Simulation summary

zirconium aluminum carbide Zr3AlC (#63), (130) slab by r2SCAN -> electron work function 3.75 eV